DFT results

Q: What does HSE give for LaGa2Si2 in P-3m1, trigonal?
A: The electronic density of states near the Fermi level (within about 0.2 eV) is 0.312 states/eV per atom.

Task: estimate the GGA-PBEsol result for La3FeO6 in Cmc21, orthorhombic.
Answer: computed largest energy gap near the Fermi level 1.497 eV and computed energy of the lowest unoccupied state relative to the highest occupied state 1.497 eV

Task: estimate the PET-MAD-S 1.6 (machine-learned potential) result for Ba2IrPtGe in P4/nmm, tetragonal.
Answer: elastic modulus C11 95.24 GPa, elastic modulus C12 47.28 GPa, elastic modulus C13 31.87 GPa, elastic modulus C33 64.27 GPa and elastic modulus C44 -84.88 GPa

Q: What does HSE give for Ca3Pd2Au in P4/mmm, tetragonal?
A: The computed band gap is 0.00 eV.

Q: What does BEEF-vdW give for TiNb3C2As2 in P3m1, trigonal (remark: doubtful: it includes the strain energy of another functional's geometry)?
A: The formation energy is -0.74 eV/atom.

Task: estimate the HSE result for a (110) film of MoRu3Si2 (about 8 Å thick (on the ordered crystal's own axes), with Ni for the outermost Ru).
Answer: electronic density of states near the Fermi level (within about 0.2 eV) 0.245 states/eV per atom

Task: estimate the PET-OMat-S (machine-learned potential) result for La4Se3S in Pm-3m, cubic.
Answer: formation energy -2.02 eV/atom

Q: What does PET-OMat-S (machine-learned potential) give for Ru2Ir3Co2(001) surface in C2/m, monoclinic (15.6 Å film)?
A: The surface energy γ is 2.62 J m⁻².